First-principles data

| crystal | symmetry | case | method | remark | result |
|---|---|---|---|---|---|
| Co₂Fe₂Ge | - | (0001)-oriented slab, approximately 12 Å thick, indexed in the unit cell of the ordered structure | GAM | - | density of states within about 0.2 eV of the Fermi energy 0.499 states/eV per atom; spin polarisation of the electronic states near the Fermi level -22.16 %; largest atomic spin magnetic moment 3.064 μ_B |
| AlFeMnV (110) | F4̄3m | 8.0 Å thick layer | DFT-r2SCAN | doubtful | density of states within about 0.2 eV of the Fermi energy 0.708 states/eV per atom; spin polarisation of the electronic states near the Fermi level -27.32 %; largest atomic spin magnetic moment 3.570 μ_B |
| LaFe2PN | Cmcm | (100) surface, 3.7 Å film | AM05 | - | density of states within about 0.2 eV of the Fermi energy 0.847 states/eV per atom |
| Al₂MnV | - | (110)-oriented slab, roughly 12 Å in thickness, outermost Al sites occupied by In | DFT-PBEsol | doubtful | density of states within about 0.2 eV of the Fermi energy 0.590 states/eV per atom; spin polarisation of the electronic states near the Fermi level -37.29 %; largest atomic spin magnetic moment 1.993 μ_B |
| Ga₂Ag₃ (101̄1) | R3̄ | 12.0 Å thick layer | DFT-PBEsol | doubtful | density of states within about 0.2 eV of the Fermi energy 0.302 states/eV per atom |
| NiMn₃ (101̄0) | P6₃/mmc | 12.8 Å thick layer | DFT-r2SCAN | - | density of states within about 0.2 eV of the Fermi energy 0.764 states/eV per atom |
| Ga₅Sc₄Ca (110) | P4/mmm | 9.5 Å thick layer | v2-sregTM | - | density of states within about 0.2 eV of the Fermi energy 0.609 states/eV per atom |
| Ga₈ZnNi₆ (101̄1) | R3̄ | 11.1 Å thick layer | N12 | - | density of states within about 0.2 eV of the Fermi energy 0.436 states/eV per atom |
| InAu₂Tm₂ | P4/mbm | - | SCAN+rVV10 | - | density of states within about 0.2 eV of the Fermi energy 1.425 states/eV per atom; spin polarisation of the electronic states near the Fermi level -58.84 %; largest atomic spin magnetic moment 1.626 μ_B |
| In₂AuPd (101̄0) | P3̄m1 | 14.5 Å thick layer | DFT-HSE06 | - | density of states within about 0.2 eV of the Fermi energy 0.323 states/eV per atom |
| hexagonal InNi₃ (0001) | - | 4.2 Å thick layer | HSE12s | - | density of states within about 0.2 eV of the Fermi energy 0.328 states/eV per atom; spin polarisation of the electronic states near the Fermi level -10.75 %; largest atomic spin magnetic moment 0.998 μ_B |
| D022 Ni₃Mo (100) | - | 7.1 Å thick layer | DFT-r2SCAN | - | density of states within about 0.2 eV of the Fermi energy 0.799 states/eV per atom |
| AgNi₄S₈ (001) | F4̄3m | 4.8 Å thick layer | DFT-r2SCAN | - | density of states within about 0.2 eV of the Fermi energy 0.472 states/eV per atom |
| Bi2InSbTe6 | Imm2 | (010) surface, 6.3 Å film | DFT-r2SCAN | - | density of states within about 0.2 eV of the Fermi energy 0.300 states/eV per atom |
| RuRh2 | I4/mmm | (001) surface, 17.0 Å film | DFT-PBEsol | - | density of states within about 0.2 eV of the Fermi energy 1.091 states/eV per atom |
| GaIr₂Ta (100) | I4/mmm | 6.0 Å thick layer | DFT-PBEsol | doubtful | density of states within about 0.2 eV of the Fermi energy 0.920 states/eV per atom |
| Ni₃CoFe (010) | Cmcm | 17.3 Å thick layer | DFT-r2SCAN | - | density of states within about 0.2 eV of the Fermi energy 0.645 states/eV per atom; spin polarisation of the electronic states near the Fermi level -60.04 %; largest atomic spin magnetic moment 3.081 μ_B |
| SrPdAuAs2 | - | (100) film, about 9 Å thick (on the ordered crystal's own axes) | DFT-HSE06 | - | density of states within about 0.2 eV of the Fermi energy 0.296 states/eV per atom |
| Au₂VNb₂ (001) | I4/mmm | 22.8 Å thick layer | mBEEF | - | density of states within about 0.2 eV of the Fermi energy 0.783 states/eV per atom |
| Ag₈Au (110) | I4/mmm | 18.2 Å thick layer | r2SCAN+SOC | - | density of states within about 0.2 eV of the Fermi energy 0.252 states/eV per atom |
| Mo₄V₅ | I4/mmm | - | DFT-HSE06 | - | density of states within about 0.2 eV of the Fermi energy 0.797 states/eV per atom |
| NiMoSrP₂ (100) | I4̄m2 | 7.8 Å thick layer | HISS | doubtful: a missing or small moment may come from starting with too little spin, or none | density of states within about 0.2 eV of the Fermi energy 0.312 states/eV per atom |
| Al₄Y₅La (110) | P4/mmm | 10.0 Å thick layer | HSE12 | doubtful | density of states within about 0.2 eV of the Fermi energy 0.495 states/eV per atom |
| MoW₂ (001) | Cmcm | 8.9 Å thick layer | DFT (LDA) | doubtful | density of states within about 0.2 eV of the Fermi energy 0.859 states/eV per atom |
| Co3Ga2Al2 | R-3m | (0001) surface, 12.8 Å film | DFT-PBEsol | - | density of states within about 0.2 eV of the Fermi energy 0.733 states/eV per atom |
| CaY8 | I4/mmm | (110) surface, 7.5 Å film | r2SCAN+SOC | - | density of states within about 0.2 eV of the Fermi energy 2.163 states/eV per atom |
| AgPt₂Ru₃ (010) | Cm | 8.1 Å thick layer | DFT-PBEsol | - | density of states within about 0.2 eV of the Fermi energy 1.365 states/eV per atom |
| Y4Zn3Al | R-3m | - | DFT (LDA) | - | density of states within about 0.2 eV of the Fermi energy 0.942 states/eV per atom |
| Cu₃NiLa₃ (001) | C2/m | 14.5 Å thick layer | SOGGA | - | density of states within about 0.2 eV of the Fermi energy 0.836 states/eV per atom |
| Al₃Pd₄Ti (112̄0) | R3̄m | 6.5 Å thick layer | DFT-HSE06 | - | density of states within about 0.2 eV of the Fermi energy 0.392 states/eV per atom |
| SrPt2ZnGe | I-4m2 | (100) surface, 10.8 Å film | DFT-r2SCAN | - | density of states within about 0.2 eV of the Fermi energy 0.438 states/eV per atom |
| RbCsO₂Cl (010) | Cm | 7.3 Å thick layer | DFT-HSE06 | doubtful: the cells may differ in a second way, such as a distortion that only some of them made, so their differences needn't come from the stated change | density of states within about 0.2 eV of the Fermi energy 0.693 states/eV per atom |